First-principles data

HSE06 hybrid DFT gives Ni2W2Si3Ge (P4mm) an average volume per atom of 12.9 Å3/atom. PBEsol+DMFT gives tetragonal Pd8Fe (I4/mmm, tetragonal) a computed VBM–CBM gap of 0.00 eV. r2SCAN meta-GGA gives scheelite-type lutetium orthovanadate a harmonic mean of the directional hole effective masses of 2.110 m₀. MEAM (force field) predicts that orthorhombic Co7Ni2 (Immm, orthorhombic) (-1% biaxial strain in the (100) plane) has an E(ε) − E(0) of 2.380 meV per atom and a mean in-plane stress (negative in compression) of -3.514 GPa.